Calculated properties

VAgCs$_{2}$O$_{4}$ in Cmc2$_{1}$, no. 36
functional: r²SCAN+rVV10
CBM effective mass: 0.62 mₑ

Zn$_{2}$InYSi$_{2}$N$_{6}$ in P1, no. 1
functional: PBEsol
CBM effective mass: 0.27 mₑ

BiSnSbTe$_{4}$ in R3m, no. 160
functional: rev-vdW-DF2
remark: doubtful: the gap is so narrow that the bands may be inverted
CBM effective mass: 0.11 mₑ

TiAg$_{2}$BaS$_{4}$ in I222, no. 23
functional: r²SCAN+SOC
CBM effective mass: 0.72 mₑ

Mg4CdHgZn2S8 in Cm
functional: PBEsol
CBM effective mass: 0.17 mₑ

CdPSe$_{3}$ in R$\bar{3}$, no. 148, free-standing 2D crystal, 1L
functional: LAK
CBM effective mass: 0.21 mₑ

Li$_{2}$SeO$_{4}$ in P2$_{1}$/c, no. 14
functional: r2SCAN
CBM effective mass: 0.72 mₑ

CrCuAsBr in R3m, no. 160
functional: PBE
CBM effective mass: 0.85 mₑ

ordered Mg$_{1.5}$Zn$_{0.5}$SiO$_{4}$ in P$\bar{3}$m1, no. 164
functional: mBJ
CBM effective mass: 0.46 mₑ

MgSb$_{2}$O$_{6}$ in C2/m, no. 12
functional: PBEsol
CBM effective mass: 0.28 mₑ

TaScSrBaO$_{6}$ in F$\bar{4}$3m, no. 216
functional: PW91
CBM effective mass: 0.57 mₑ

TaSbO$_{5}$ in Cc, no. 9
functional: PBE
CBM effective mass: 0.59 mₑ

Cd$_{3}$Se$_{2}$S in Cmc2$_{1}$, no. 36
functional: GLLB-SC
CBM effective mass: 0.12 mₑ

Bi$_{3}$SbS$_{2}$Te$_{3}$Se in Cm, no. 8
functional: r²SCAN+D3(BJ)
CBM effective mass: 0.15 mₑ

BiAgOCl$_{2}$ in Cmcm, no. 63
functional: r²SCAN+D3(BJ)
remark: doubtful: differences from other cells or methods may come from unequal k-meshes, smearings or other settings
CBM effective mass: 0.45 mₑ

Hf$_{3}$SeS$_{5}$ in P31m, no. 157
functional: MS2
CBM effective mass: 0.55 mₑ

In$_{4}$Sc$_{3}$Y$_{5}$N$_{12}$ in I$\bar{4}$m2, no. 119
functional: PBE
CBM effective mass: 0.25 mₑ

Zn3CdCl6Br2 in P3m1
functional: PBE+D3(BJ)
CBM effective mass: 0.36 mₑ

ordered Ba$_{0.5}$Ca$_{0.5}$WO$_{4}$ in I$\bar{4}$, no. 82
functional: PBE
remark: doubtful
CBM effective mass: 2.06 mₑ

BaSr2HfTi2O9 in P-3m1
functional: PBE
CBM effective mass: 0.65 mₑ

ordered MoS$_{0.25}$Se$_{1.75}$ in Cm, no. 8
functional: rev-vdW-DF2
CBM effective mass: 0.60 mₑ

InGaBAlP$_{4}$ in Pm, no. 6
functional: SCAN
CBM effective mass: 0.46 mₑ

ordered In$_{0.5}$Ga$_{0.5}$S in P6$_{3}$mc, no. 186, free-standing 2D crystal, 1L
functional: rVV10
CBM effective mass: 0.21 mₑ

BiSbI6 in R-3
functional: r²SCAN+D3(BJ)
CBM effective mass: 0.70 mₑ

HgGaAlTe4 in C2
functional: PBEsol
CBM effective mass: 0.12 mₑ

Ti$_{3}$ZrS$_{7}$O in Cm, no. 8
functional: PBEsol
remark: doubtful
CBM effective mass: 1.69 mₑ

ZnSnSe$_{2}$ in R3m, no. 160
functional: PBE+D3(BJ)
remark: doubtful
CBM effective mass: 0.16 mₑ

γ-InSe in R3m, no. 160, free-standing 2D crystal, 3 ML
functional: LDA
CBM effective mass: 0.14 mₑ

ordered SnS$_{1.5}$Se$_{0.5}$ in R$\bar{3}$m, no. 166
functional: PBEsol
CBM effective mass: 0.39 mₑ

BiSbSeTe$_{2}$ in R3m, no. 160
functional: r²SCAN+D3(BJ)
CBM effective mass: 0.13 mₑ

ordered Na$_{0.25}$Li$_{0.75}$H in Pm$\bar{3}$m, no. 221
functional: PBE
CBM effective mass: 0.39 mₑ

ZrPI in P3m1, sheet, 1 layer
functional: LDA
CBM effective mass: 0.54 mₑ